Computed values

* Al4Co2RhRu (space group Pmm2), +1.5% axial strain in the [001] direction: MACE-MPA-0 (machine-learned potential) energy relative to the unstrained cell 2.546 meV/atom, uniaxial stress, positive in tension 4.296 GPa
* KS2Y (space group R-3m): PBEsol shear modulus (Hill average) 30.08 GPa, Young's modulus (Hill average) 74.37 GPa, elastic constant C11 96.50 GPa, elastic constant C12 25.85 GPa, elastic constant C13 25.77 GPa